DFT results

r2SCAN+rVV10 predicts that Al0.47Si0.33Hf0.2Ox glass (remark: a learned potential made the glass) has an average Born effective charge of Al of 2.85 e, an average Born effective charge of Hf of 4.40 e, an average Born effective charge of O of -1.87 e and an average Born effective charge of Si of 3.32 e.